Calculated properties

Q: What does HSE06@PBE give for the (11-20) surface of Ga2AlSb3 in P3m1 (6.6 Å film)?
A: The calculated Eg^dir is 1.018 eV.

Q: What does GGA-PBEsol give for the (110) facet of zircon (ZrSiO₄) (7.0 Å film)?
A: The calculated Eg^dir is 4.361 eV.

Task: estimate the GGA-PBE result for a 2D sheet of ordered GaSe₀.₅S₀.₅ in P6₃mc (4 layers).
Answer: calculated Eg^dir 1.146 eV

Q: What does GGA-PBEsol give for the ordered Ge₀.₅Si₀.₅O₂ (110) surface in I4₁md (6.5 Å film)?
A: The calculated Eg^dir is 3.027 eV.

Task: estimate the HSE06 hybrid DFT result for the LaTeF (100) surface in P4/nmm (4.3 Å film).
Answer: calculated Eg^dir 3.115 eV

Q: What does HSE06@PBE give for the YAl₂N₃ (110) surface in Cmc2₁ (5.0 Å film)?
A: The calculated Eg^dir is 2.680 eV.

Q: What does GGA-PBE give for Sc₂O₃ in C2/m?
A: The calculated Eg^dir is 3.964 eV.
In experiments on Sc2O3 (cubic, Ia-3), the band gap is 6.0 eV.

Q: What does HSE06@PBE give for a sheet of Ge2PBr in Pmn21 (2 layers)?
A: The calculated Eg^dir is 1.717 eV.

Q: What does GGA-PBEsol give for the (10-10) surface of wurtzite HgTe in P63mc (4.0 Å film)?
A: The calculated Eg^dir is 1.011 eV.
When bulk HgTe (zincblende, F-43m) is measured, the band gap is 0.0 eV (298 K, zero-gap, direct).

Q: What does GGA-PBEsol give for the YSc₂In₃N₆ (100) surface in C2/m (13.9 Å film)?
A: The calculated Eg^dir is 1.823 eV.

Q: What does GGA-PBE give for the SnF₂ (001) surface in P4₁2₁2 (10.6 Å film)?
A: The calculated Eg^dir is 3.260 eV.

Task: estimate the GGA-PBE result for InGa₂Al₂As₅ in R3m (remark: doubtful: the gap is so narrow that the bands may be crossed or inverted).
Answer: calculated Eg^dir 0.140 eV

Task: estimate the HSE06@PBE result for the SnSi₅ (100) surface in I4̄m2 (5.9 Å film, hydrogen-capped).
Answer: calculated Eg^dir 1.734 eV

Task: estimate the r2SCAN+rVV10 result for a 2D sheet of ScBiSb₂Te₆ in Cm (2 layers).
Answer: calculated Eg^dir 0.640 eV

Task: estimate the GGA-PBE result for the (010) surface of LiSbSe2 in Cm (11.2 Å film).
Answer: calculated Eg^dir 0.208 eV

Q: What does HSE06@PBE give for a sheet of CdI2-type MgBr2 in P-3m1 (1 layer)?
A: The calculated Eg^dir is 6.029 eV.
As measured, bulk MgBr2 (P-3m1) has a band gap of 8.2 eV.